Simulation summary

* B1 caesium hydride: r2SCAN0 G (polycrystalline average) 6.81 GPa, polycrystalline Young's modulus E 16.6 GPa, aggregate Poisson's ratio 0.219, elastic constant C<sub>11</sub> 24.7 GPa, elastic constant C<sub>12</sub> 2.4 GPa, elastic constant C<sub>13</sub> 2.4 GPa